Calculations on KIrSe2 (R-3m) with PBEsol yield a mean electron mass of 0.30 electron masses.

Calculations on a (1 0 0) slab of BaPtIn3 (P4/nmm) (9.6 Å slab) with r2SCAN+SOC yield a work function of 3.6 eV.

With r2SCAN, we obtain for a (1 1 0) slab of Tm2Si2O7 (C2/m) (5.3 Å slab) (remark: not the ground state) a largest spin moment on one atom of 1.914 μB.

Calculations on RbNa2SbO4 (I-42m) with HSE06 yield a lattice constant a of 5.944 Å, a lattice constant c of 7.835 Å, a density of 3.806 g/cm³, a mean distance to the nearest neighbour of 2.120 Å and a shortest distance between two atoms of 1.878 Å.

With vdW-DF-cx, we obtain for Na_K in K2TcF6 (P-3) (1 out of 6) (remark: doubtful: the average over energy may be far from the value at the Fermi level itself, and can even change the other way) a density of states within about 0.4 eV of the Fermi level of 0.918 states/eV per atom.

With PBEsol, we obtain for In3P2As (P63mc) an elastic Debye temperature of 271.5 K.

With HISS, we obtain for V_Ge^{×} (site 6 of 6) in Ge6Si5C3 (Cm) (calculated in a cell of 28 atoms) a density of states within about 0.4 eV of the Fermi level of 0.038 states/eV per atom.

Calculations on N_i^{×} in Ta4Nb4CN3 (P3m1) (calculated in a cell of 48 atoms) with HSE06 yield a density of states within about 0.4 eV of the Fermi level of 0.348 states/eV per atom.

With mBEEF, we obtain for the (001) surface of BaZnSn2 (Cmcm) (9.5 Å film) (remark: doubtful: it includes the strain energy of another functional's geometry) a surface energy of 0.6 J/m².

With PBEsol, we obtain for Ta2RuNiSi2 (R3m) an elastic constant C13 of 139.6 GPa, an elastic constant C33 of 340.7 GPa, an elastic constant C44 of 83.54 GPa, a Poisson's ratio (Hill average) of 0.314, a longitudinal speed of sound in a polycrystal of 5.617 km/s and a transverse speed of sound in a polycrystal of 2.927 km/s.

Calculations on the (11-20) surface of NbCoGe (P63mc) (4.0 Å film) with r2SCAN yield a mean distance to the nearest neighbour of 2.430 Å, a distance between the film's outermost nuclei of 2.725 Å and a shortest distance between two atoms of 2.410 Å.

Calculations on a (11-20) slab of MgCN2 (P6_3/mmc) (6.5 Å slab) with HSEsol (remark: doubtful: it includes the strain energy of another functional's geometry) yield a surface energy of 0.8 J/m².